DFT results

According to PET-OMat-S (machine-learned potential), the Hf-Cr-Zn compound HfCr4Zn3 (space group P4/mmm) (remark: not the ground state) has a bulk elastic modulus of 98 GPa.